{"formula": "Cu3Au(111) on RuO2(100) (rutile structure)", "xc": "r2SCAN+rVV10", "work of separation [J/m²]": 1.72, "work of adhesion (limited to the metal's work of cohesion) [J/m²]": 1.72, "Young's contact angle [degrees]": 87, "equilibrium interface separation d_eq [Å]": 1.51}